Computed values

PBEsol, from the optical spectrum predicts that orthorhombic NaPtB in Pbam, No. 55 (wavelength: 633, thickness: 10) has a Drude plasma frequency of 4.27 eV.
PBEsol, from the optical spectrum gives cubic LiMgGe in F-43m, No. 216 (wavelength: 300, thickness: 10) a Drude plasma frequency of 5.29 eV.
PBEsol, from the optical spectrum gives cubic PdHg2 in Fm-3m, No. 225 (wavelength: 633, thickness: 10) a Drude plasma frequency of 6.87 eV.
r2SCAN, from the optical spectrum gives TaWSi4 in P4/mmm a Drude plasma frequency of 3.96 eV.
PBEsol, from the optical spectrum predicts that cubic PdTlPb in F-43m, No. 216 (wavelength: 633, thickness: 10) has a Drude plasma frequency of 7.21 eV.
r2SCAN, from the optical spectrum gives KBi2Te4 in P4/mmm a Drude plasma frequency of 7.35 eV.
r2SCAN, from the optical spectrum predicts that tetragonal Y5PdTe4 in I4/m, No. 87 has a Drude plasma frequency of 1.88 eV.
PBEsol, from the optical spectrum predicts that antiperovskite Ni3InC (wavelength: 633, thickness: 10) has a Drude plasma frequency of 3.91 eV.
r2SCAN, from the optical spectrum gives rhombohedral LiIrO3 in R3c, No. 161 a Drude plasma frequency of 2.92 eV.
r2SCAN+rVV10, from the optical spectrum gives Li2Hg3PbBi4 in Pmmm a Drude plasma frequency of 7.37 eV.
PBEsol, from the optical spectrum predicts that CaCdPb2 in P4/mmm (wavelength: 633, thickness: 10) has a Drude plasma frequency of 7.09 eV.
r2SCAN, from the optical spectrum gives hexagonal CaTaN2 in P6_3/mmc, No. 194 a Drude plasma frequency of 5.20 eV.
r2SCAN, from the optical spectrum gives cubic Ba8Ge in Fm-3m, No. 225 a Drude plasma frequency of 1.47 eV.
r2SCAN, from the optical spectrum predicts that cubic PtZnAl in F-43m, No. 216 has a Drude plasma frequency of 8.18 eV.
r2SCAN+rVV10, from the optical spectrum gives RuBr2F in Immm a Drude plasma frequency of 1.79 eV.
PBEsol, from the optical spectrum gives orthorhombic NaHg in Cmmm, No. 65 (wavelength: 800, thickness: 10) a Drude plasma frequency of 6.46 eV.